[B3LYP] In2AlBP4 (No. 38), Al-site Ga, 1 in 4: calculated widest DOS gap near the Fermi level EF = 1.397 eV, calculated electronic gap between occupied and empty levels = 1.397 eV